Calculated properties

When Si incorporated on the Hf sublattice adjacent to Si incorporated on the Hf sublattice in ferroelectric orthorhombic HfO2 (charge -1, spin 1/2, about C1 symmetry, nucleus: O with 3 Hf at 2.07 to 2.12 Å, 2.85 Å from the atom with the most spin) is calculated with DD-PBE0 on HSE06 geometries (remark: this charge is never the stable one; the electron may be partly the host's own), the ¹⁷O hyperfine coupling (Axx + Ayy + Azz)/3 is -46.0 MHz, the uniaxial hyperfine constant b of the oxygen-17 nucleus (A∥ = a + 2b) is -6.99 MHz, the ¹⁷O quadrupolar coupling constant CQ is 1.70 MHz and the integrated spin magnetization in the atom's Voronoi volume is 0.070 electrons.